Calculated properties

[r2SCAN+rVV10] amorphous SiO2 surface bearing 4.1 OH groups per nm², reaction [C2H3O2]* + MoOCl4 → Cl* + [C2H3O2]MoOCl3 at a full inhibitor layer of acetic acid (bound by AcOH + OH* → C2H3O2* + H2O; 3.4 per nm²), less one molecule per cell,, in-plane cell area 1.45 nm² (remark: not checked against measurements; one patch of a glass that a learned potential made; the slab has a lower form): reaction energy with the products still adsorbed, referenced to the separated reactants = -0.64 eV, net reaction energy with reactants and products at infinite separation = 0.14 eV
[scalar-relativistic Hartree-Fock] pair of neutral Sc and Ag atoms in vacuum, lowest potential curve found, separated-atom asymptote set to zero (remark: not checked against measurements): interatomic potential at 0.6 Å = 983.6 eV, interatomic potential at 0.7 Å = 558.8 eV, interatomic potential at 0.8 Å = 327.7 eV, interatomic potential at 0.9 Å = 201.3 eV, interatomic potential at 1 Å = 128.6 eV, interatomic potential at 1.1 Å = 84.35 eV
[DFT (r2SCAN)] V2N (P-31m), W migration by the vacancy mechanism, on V's site, paired with a vacancy of V: net Bader charge of the W atom in the transition state = 0.42 e, m_W at the TS = 0.04 μ_B, V_rel (saddle point) = -0.5 Å³, minimum W-N distance at the transition state = 2.00 angstrom, minimum W-V distance at the transition state = 2.54 angstrom
[r2SCAN-D4//ωB97X-D3(BJ)] gas-phase dissociative ionization e⁻ + Si(nPr)Cl3 → SiCl3⁺ + nPr + 2 e⁻ (remark: not checked against measurements): thermodynamic threshold energy at 0 K = 11.50 eV